{"compound": "Ca₂RuNbO₆", "space_group": "P4/mmm, no. 123", "method": "PW91", "remark": "doubtful: it includes the strain energy of another functional's geometry", "formation enthalpy [eV/atom]": -2.43}
{"compound": "Ru₂CoNi", "space_group": "P2/m, no. 10", "method": "SevenNet-l3i5 (machine-learned potential)", "formation enthalpy [eV/atom]": 0.19}